1. Si₂Ge-back-bonded Ge dangling bond near the interface of SiO2 with strain-free Si0.5Ge0.5(001), 0.9 Å into the Si0.5Ge0.5 from interface 1, total charge 0, reaction: Ge-H + H2O → Ge-OH + H2: RPBE + transition-state theory with a kT/h prefactor (remark: one path at one site in one model; not checked against measurements) base-10 logarithm of the zero-point-corrected forward rate in s⁻¹ at 125 °C -11.9, base-10 logarithm of the zero-point-corrected forward rate in s⁻¹ at 400 °C -1.5, log10 of the ZPE-corrected reverse rate constant in s⁻¹ at 125 °C 3.5, log10 of the ZPE-corrected reverse rate constant in s⁻¹ at 400 °C 7.6
2. near-interface Si dangling bond with three O back-bonds at SiO2/Si(001), 3.1 Å into the amorphous SiO2 from interface 1, total charge 0, reaction: Si-F + H2O → Si-OH + HF: RPBE + transition-state theory with a kT/h prefactor (remark: one path at one site in one model; not checked against measurements) base-10 logarithm of the zero-point-corrected forward rate in s⁻¹ at 125 °C -5.1, base-10 logarithm of the zero-point-corrected forward rate in s⁻¹ at 400 °C 2.5, log10 of the ZPE-corrected reverse rate constant in s⁻¹ at 125 °C -0.8, log10 of the ZPE-corrected reverse rate constant in s⁻¹ at 400 °C 5.0
3. regular O atom near the interface of SiO2 on 4H-SiC(1-100), 1.2 Å into the amorphous SiO2 from interface 2, total charge +1, reaction: H in a bond of the channel → H on the interface's O: HISS + transition-state theory with a kT/h prefactor (remark: one path at one site in one model; not checked against measurements) base-10 logarithm of the zero-point-corrected forward rate in s⁻¹ at 125 °C -5.2, base-10 logarithm of the zero-point-corrected forward rate in s⁻¹ at 400 °C 2.4, log10 of the ZPE-corrected reverse rate constant in s⁻¹ at 125 °C -15.1, log10 of the ZPE-corrected reverse rate constant in s⁻¹ at 400 °C -3.4